Calculated properties

crystal & space group & system & method & remark & ²⁹Si A-tensor principal component of least magnitude [MHz] & ²⁹Si hyperfine parameter A2 (principal values ordered by magnitude) [MHz] & ²⁹Si principal hyperfine coupling constant of largest magnitude [MHz] \\
\hline
α-quartz SiO₂ & P3₂21 & defect pair of carbon replacing oxygen and boron replacing silicon, charge 0, spin 1/2, about C1 symmetry, nucleus: Si with 3 O at 1.62 to 1.63 Å and 1 C at 1.85 Å, 1.85 Å from the atom with the most spin & HSE & the isotropic part lacks core polarization & 48.7 & 57.2 & 60.2 \\